DFT results

Task: estimate the DFT-PBEsol result for vanadium on the Cu site in chalcopyrite-type CuN2P (1 in every 8 substituted).
Answer: net spin moment of the cell 3.969 μB and largest spin moment on one atom 2.307 μB

Q: What does DFT-PBEsol give for N substituting for O (site 2 of 3) in LiTaO3 in P-1 (1 in 18)?
A: The net spin moment of the cell is 1 μB and the largest spin moment on one atom is 0.592 μB.

Q: What does DFT-PBEsol give for a neutral missing Se atom (v_Se) in FeRbSe2 in C2/c, #15 (32 atoms/cell)?
A: The net spin moment of the cell is 0.000 μB and the largest spin moment on one atom is 2.786 μB.

Q: What does DFT-r2SCAN give for H on the O site (H_O) (2-fold site) in palmierite-type Ba3Nb2O8 (1 in every 16 substituted)?
A: The net spin moment of the cell is 1 μB and the largest spin moment on one atom is 0.266 μB.

Q: What does DFT-PBEsol give for Zr on the Ag site (Zr_Ag) in chalcopyrite AgGaTe2 (1 in every 8 substituted) (remark: doubtful: the moment doesn't fit the electron count, so bands are partly filled on this k-mesh)?
A: The net spin moment of the cell is 1.658 μB and the largest spin moment on one atom is 0.622 μB.

Task: estimate the DFT (LDA) result for Si on the Bi site (Si_Bi) in Bi2Ge3O9 in P63/m, #176 (1 in every 4 substituted).
Answer: net spin moment of the cell 1 μB and largest spin moment on one atom 0.303 μB

Task: estimate the PBEsol+SOC result for a neutral Li interstitial in CsMnO6At in P312 (27-atom cell).
Answer: net spin moment of the cell 7.99 μB, largest spin moment on one atom 2.457 μB and largest orbital moment on one atom, in size 0.029 μB

Task: estimate the rVV10 result for a neutral In vacancy (site 1 of 5) in In5GaTeSe5 in P3m1 (36-atom cell) (remark: doubtful).
Answer: net spin moment of the cell 0.490 μB and largest spin moment on one atom 0.099 μB

Task: estimate the r2SCAN+rVV10 result for a neutral missing Li atom (v_Li) in H6LiRb2Rh in P-3m1, #164 (60 atoms/cell).
Answer: net spin moment of the cell 1 μB and largest spin moment on one atom 0.187 μB

Q: What does DFT-HSE06 give for Nb on the In site (Nb_In) in InN in F-43m, #216 (1 in every 16 substituted) (remark: doubtful)?
A: The net spin moment of the cell is 0.250 μB and the largest spin moment on one atom is 0.018 μB.

Q: What does DFT-r2SCAN give for Cu substituting for Cd in Ag2CdSiSe4 in I-42m (1 in 4) (remark: doubtful: the moment doesn't fit the electron count, so bands are partly filled on this k-mesh)?
A: The net spin moment of the cell is 0.666 μB and the largest spin moment on one atom is 0.161 μB.

Task: estimate the WC result for a neutral Sb-on-S antisite (next to 2 Sb and 1 Y) in K2YSbS4 in P2/m (32-atom cell).
Answer: net spin moment of the cell 0.967 μB and largest spin moment on one atom 0.237 μB

Task: estimate the HISS result for I on the Se site (I_Se) (site 4 of 4) in ordered Hf0.5Zr0.5SSe in P3m1, #156 (1 in every 16 substituted) (remark: doubtful).
Answer: net spin moment of the cell 0.500 μB and largest spin moment on one atom 0.060 μB

Q: What does DFT-PBEsol give for Cd on the Cu site (Cd_Cu) in 2H-CuO2Y (1 in every 8 substituted)?
A: The net spin moment of the cell is 0.938 μB and the largest spin moment on one atom is 0.173 μB.

Task: estimate the B3LYP result for Cu on the Hg site (Cu_Hg) (next to 2 Se and 2 Te) in ordered Cd0.6Hg0.4Se0.8Te0.2 in P1, #1 (1 in every 6 substituted) (remark: doubtful).
Answer: net spin moment of the cell 0.003 μB and largest spin moment on one atom 0.001 μB

Q: What does r2SCAN+D3(BJ) give for B substituting for Sn in 2H-SnS2 in P-3m1 (1 in 9)?
A: The net spin moment of the cell is 1 μB and the largest spin moment on one atom is 0.261 μB.

Task: estimate the AM05 result for Se on the Br site (Se_Br) in Ba2Br2FH in P-4m2, #115 (1 in every 8 substituted).
Answer: net spin moment of the cell 1 μB and largest spin moment on one atom 0.646 μB

Task: estimate the rVV10 result for Zr substituting for Bi (site 3 of 3) in Bi3InTe6 in Cm (1 in 9) (remark: doubtful: the moment doesn't fit the electron count, so bands are partly filled on this k-mesh).
Answer: net spin moment of the cell 0.693 μB and largest spin moment on one atom 0.051 μB

Task: estimate the DFT-HSE06 result for Cl on the Se site (Cl_Se) in FeSeTe in P2/m, #10 (1 in every 8 substituted).
Answer: net spin moment of the cell 1 μB and largest spin moment on one atom 0.813 μB

Task: estimate the rVV10 result for Ge substituting for O in AgNCO in P21/m (1 in 8).
Answer: net spin moment of the cell 2 μB

Task: estimate the DFT-r2SCAN result for a neutral missing Y atom (v_Y) (site 2 of 2) in ordered YSc2.5In0.5N4 in R3m, #160 (48 atoms/cell) (remark: doubtful: the moment doesn't fit the electron count, so bands are partly filled on this k-mesh).
Answer: net spin moment of the cell 1.626 μB and largest spin moment on one atom 0.316 μB

Q: What does DFT (LDA) give for Co on the Hf site (Co_Hf) in tetragonal HfO2 (x_Co = 25%) (remark: doubtful: the moment doesn't fit the electron count, so bands are partly filled on this k-mesh)?
A: The net spin moment of the cell is 4.764 μB and the largest spin moment on one atom is 2.971 μB.

Q: What does r2SCAN+SOC give for Fe substituting for Si in chalcopyrite MgSiAs2 in I-42d (1 in 8)?
A: The net spin moment of the cell is 4.004 μB, the largest spin moment on one atom is 3.331 μB and the largest orbital moment on one atom, in size is 0.061 μB.

Q: What does DFT-PBEsol give for W substituting for Sn in SrSnO3 in Imma (1 in 6) (remark: doubtful: the moment doesn't fit the electron count, so bands are partly filled on this k-mesh)?
A: The net spin moment of the cell is 0.676 μB and the largest spin moment on one atom is 0.290 μB.